Simulation summary

Formula  Space group  Case  Functional  Remark  Substitution energy E_sub [eV]
Ga5AlP4As2  Pm  Sb substituting for P (site 1 of 4), 1 in 8  WC  doubtful: it includes the strain energy of another functional's geometry  0.9